Simulation summary

Task: estimate the r2SCAN on HSE06 geometries result for B on N's site in h-BN in P63/mmc (at the measured lattice, charge +1, spin 1/2, about C1 symmetry, nucleus: B with 3 N at 1.44 to 1.46 Å, 3.83 Å from the atom with the most spin) (remark: the state is in doubt; in a test radical the isotropic part was over 25% off the all-electron value).
Answer: a_iso(¹¹B) 12.0 MHz and A_dip(¹¹B) (A∥ = A_iso + 2A_dip) 2.06 MHz